Simulation summary

formula & symmetry & functional & remark & magnetic moment per atom [μB per atom] \\
\hline
ZnBe3Te4 & P6_3mc, no. 186 & DFT (r2SCAN) & - & 0.00 \\
Ni5AlGe3 & P6_3/mcm, no. 193 & DFT (r2SCAN) & - & 0.00 \\
ordered Na0.5Li0.5BiTeSe & R-3m, no. 166 & r2SCAN+rVV10 & - & 0.00 \\
MgNi7Ti4O16 & R-3m, no. 166 & hybrid DFT (HSE06) & the magnetic order is undecided & 0.50 \\
RbNbOBr4 & C2, no. 5 & r2SCAN+rVV10 & - & 0.00 \\
PaSiSe & Immm & DFT (r2SCAN) & - & 0.00 \\
MgO2 & Pnnm & r2SCAN+rVV10 & - & 0.00 \\
PbScIn9Hf(BO3)12 & P3, no. 143 & DFT (r2SCAN) & - & 0.00 \\
Co4Ni16OsPt19 & I4/m & DFT (r2SCAN) & - & 0.79 \\
Sr4RuO6 & R-3c & DFT (r2SCAN) & - & 0.00 \\
LaSc7Au8Ge8 & P3m1, no. 156 & DFT (r2SCAN) & - & 0.00 \\
TiGeAs & P4/nmm, no. 129 & DFT (r2SCAN) & - & 0.00 \\
Zr15Ni16Sn14Sb2 & Cm, no. 8 & DFT (r2SCAN) & - & 0.00 \\
CdScTeS & I4/mmm, no. 139 & DFT (r2SCAN) & - & 0.00 \\
InGe3O3N3 & P-31m, no. 162 & hybrid DFT (HSE06) & - & 0.00 \\
RbInSbTe & P-1, no. 2 & r2SCAN+rVV10 & - & 0.00 \\
Co6Ir2Ga7Al2 & P-3m1 & DFT (PBEsol) & - & 0.00 \\
CaPd2Sn & P6_3/mmc, no. 194 & DFT (r2SCAN) & - & 0.00 \\
CuSe & F-43m & DFT (r2SCAN) & - & 0.00 \\
CaMgAl2Sn2N6 & Cm, no. 8 & hybrid DFT (HSE06) & - & 0.00 \\
YHfPd6 & R-3m, no. 166 & DFT (r2SCAN) & - & 0.00 \\
TiNb15Co16Ge12Si4 & I-43m, no. 217 & revTPSS & - & 0.00 \\
Ta5VN6 & P-6m2 & DFT (r2SCAN) & - & 0.00 \\
La3Sn2 & P4/mbm, no. 127 & DFT (r2SCAN) & - & 0.17 \\
Hf3Ge2Nb2N4 & P-6m2 & DFT (r2SCAN) & - & 0.00 \\
Sc3SeS2 & Immm, no. 71 & DFT (r2SCAN) & - & 0.00 \\
KHf3N4 & R-3m, no. 166 & DFT (r2SCAN) & - & 0.00 \\
ScNi14Si & P4/mmm, no. 123 & DFT (r2SCAN) & - & 0.47 \\
Ba8ScHf3Ta4O24 & P4/mmm, no. 123 & DFT (r2SCAN) & the magnetic order is undecided & 0.02 \\
Pd33Se4 & Amm2 & r2SCAN+rVV10 & the magnetic order is undecided & 0.22 \\
Sr20TiO21 & P-3, no. 147 & DFT (r2SCAN) & - & 0.00 \\
KCuZnTiSe3S & Ama2, no. 40 & DFT (r2SCAN) & - & 0.00 \\